Si dangling-bond defect (nearest neighbors: two O, one Si) near the Si0.75Ge0.25(110)/SiO2 interface with the Si0.75Ge0.25 epitaxially strained to Si, 1.4 Å into the amorphous SiO2 from interface 1, total charge 0, reaction: Si-H + HCl → Si-Cl + H2 | r²SCAN (remark: one path at one site in one model; the products have a lower arrangement; not checked against measurements) | energy of the final configuration relative to an isolated uncharged passivated centre and one HCl molecule in vacuum: -0.04 eV